First-principles data

Q: What does DFT (PBEsol) give for a S atom occupying a N lattice site (next to 1 B) in GaB3N3P (space group #156) (3.7% S)?
A: The calculated maximum gap around the Fermi energy is 0.379 eV and the calculated energy gap between occupied and unoccupied states is 0.000 eV.

Q: What does hybrid DFT (HSE06) give for a neutral Al-on-In antisite in InGa2Al3P6 (space group P3m1) (48-atom cell)?
A: The calculated maximum gap around the Fermi energy is 2.173 eV and the calculated energy gap between occupied and unoccupied states is 2.173 eV.

Q: What does DD-RSH-CAM give for a Si atom occupying an O lattice site in cubic scandium(III) oxide (space group #206) (1 in 24) (remark: doubtful)?
A: The calculated maximum gap around the Fermi energy is 3.169 eV.
When undoped Sc2O3 (cubic, Ia-3) is measured, the band gap is 6.0 eV.

Q: What does DD-PBE0 give for a neutral O vacancy (next to 3 Mn) in ZnMn3O7 (space group R-3) (44-atom cell) (remark: not the ground state; doubtful)?
A: The calculated maximum gap around the Fermi energy is 1.466 eV.

Task: estimate the hybrid DFT (HSE06) result for neutral Cd on the Hg site (site 2 of 3) in HgCdSe2 (space group #156) (36-atom cell).
Answer: calculated maximum gap around the Fermi energy 0.593 eV and calculated energy gap between occupied and unoccupied states 0.593 eV

Task: estimate the HISS result for a Ca atom occupying a Sr lattice site in strontium metatantalate (space group #62) (1 in 4).
Answer: calculated maximum gap around the Fermi energy 5.693 eV and calculated energy gap between occupied and unoccupied states 5.693 eV
Measurements on undoped SrTa2O6 (orthorhombic, Pnma) find a band gap of 4.4 eV.

Q: What does HSE12 give for an Ir atom occupying a Mg lattice site (site 1 of 2) in dimagnesium silicate (space group #164) (1 in 12) (remark: doubtful)?
A: The calculated maximum gap around the Fermi energy is 2.744 eV.
Experimentally, undoped Mg2SiO4 (forsterite, Pnma) has a band gap of 8.4 eV (single crystal).

Q: What does hybrid DFT (HSE06) give for a Cr atom occupying a Pt lattice site in PtZrHfSe6 (space group #8) (16.7% Cr) (remark: doubtful: the cells may differ in a second way, such as a distortion that only some of them made, so their differences needn't come from the stated change)?
A: The calculated maximum gap around the Fermi energy is 0.867 eV.

Q: What does PBEsol+D3 give for SnInBaH (space group #156)?
A: The calculated maximum gap around the Fermi energy is 0.257 eV and the calculated energy gap between occupied and unoccupied states is 0.257 eV.

Q: What does hybrid DFT (HSE06) give for GaSi3C3N (space group #6)?
A: The calculated maximum gap around the Fermi energy is 3.616 eV and the calculated energy gap between occupied and unoccupied states is 3.616 eV.

Q: What does GW (G0W0@PBEsol) give for Rb3BAs2 (space group C2/c) (remark: doubtful: differences from other cells or methods may come from unequal k-meshes, smearings or other settings)?
A: The calculated maximum gap around the Fermi energy is 2.354 eV and the calculated energy gap between occupied and unoccupied states is 2.354 eV.

Task: estimate the DFT (LDA) result for a neutral F interstitial defect in InRbP (space group #12) (36-atom cell).
Answer: calculated maximum gap around the Fermi energy 0.482 eV and calculated energy gap between occupied and unoccupied states 0.000 eV

Task: estimate the DFT (LDA) result for a neutral Cu interstitial defect in Ge7S2Se2Te3 (space group #8) (56-atom cell).
Answer: calculated maximum gap around the Fermi energy 0.224 eV and calculated energy gap between occupied and unoccupied states 0.000 eV

Task: estimate the DFT (r2SCAN) result for Te substituting for Po in K5CoPoO2 (space group P4/mmm) (1 in 4) (remark: doubtful).
Answer: calculated maximum gap around the Fermi energy 0.812 eV and calculated energy gap between occupied and unoccupied states 0.812 eV

Task: estimate the r2SCAN+rVV10 result for Ga4P3As (space group #160).
Answer: calculated maximum gap around the Fermi energy 1.578 eV and calculated energy gap between occupied and unoccupied states 1.578 eV
In the lab, GaP0.75As0.25 (alloy, F-43m) shows a band gap of 2.12 eV (300 K, indirect, single-crystal epitaxial film, optical measurement).

Task: estimate the GW (G0W0@r2SCAN) result for a neutral O interstitial in sodium aurate (space group #63) (48-atom cell).
Answer: calculated maximum gap around the Fermi energy 3.224 eV and calculated energy gap between occupied and unoccupied states 3.224 eV